DFT results

orthorhombic Hf<sub>4</sub>N (space group Cmmm, #65) by HISS => density of states within about 0.2 eV of the Fermi level 0.243 states/eV per atom